Computed values

Zr2TiN3 (P-3m1) | anisotropic Eliashberg theory in PBEsol | superconducting critical temperature T_c (anisotropic Migdal–Eliashberg): 8.5 K
PaGe (Fm-3m) | anisotropic Eliashberg theory in PBEsol | superconducting critical temperature T_c (anisotropic Migdal–Eliashberg): 0.0 K
Pd2AgAu (I4/mmm) | anisotropic Eliashberg theory in PBEsol | superconducting critical temperature T_c (anisotropic Migdal–Eliashberg): 0.0 K